DFT results

r2SCAN+rVV10, against HSE06's band edges run on HgBeTe2 (No. 122), interstitial H finished: defect's donor level, below the conduction-band bottom = 0.96 eV, defect's acceptor level, above the valence-band top = 0.94 eV, defect's deepest level, from the nearer band edge = 0.94 eV, formation energy of interstitial H⁺ at the valence-band top = 1.11 eV
r²SCAN run on MgSc2O4 (Fd-3m) finished: hole self-trapping energy = 0.44 eV, depth of the self-trapped hole's level = 1.57 eV
r²SCAN run on FeCo2Ga4 (No. 139) finished: mean energy of a set of vacancies = 0.40 eV
r2SCAN+rVV10 run on Ag2In2GeSe6(110) slab (No. 9) finished: surface energy = 0.37 J/m²
r²SCAN run on Ti4SnSb3 (No. 194) (remark: the magnetic order is undecided) finished: magnetic moment = 0.00 μB per atom
r²SCAN run on Pa2CuAu3 (No. 44) finished: formation energy = -0.47 eV per atom
r2SCAN+rVV10 run on CdZn2BeTe4 (No. 121) finished: magnetic moment = 0.00 μB per atom
r²SCAN run on Y2IrGe2 (No. 12) finished: density = 8.26 g/cm³, energy above competing phases = -8 meV/atom, cohesive energy = 5.64 eV/atom, states at Fermi level = 0.40 per eV per atom
the study of doping limits (r2SCAN, against HSE06's band edges) run on CuAlMo2O8 (No. 2) finished: n-type doping limit below the conduction-band bottom = 1.59 eV
r2SCAN+rVV10 run on CsZr6GaSi9Te2 (No. 115) finished: formation energy = -0.80 eV per atom
r2SCAN+rVV10 run on Bi11Te10Se4Cl6 (No. 166) finished: volume = 32.6 Å³ per atom
r²SCAN run on KPtO3 (Pn-3), (100) surface finished: surface energy = 0.91 J/m²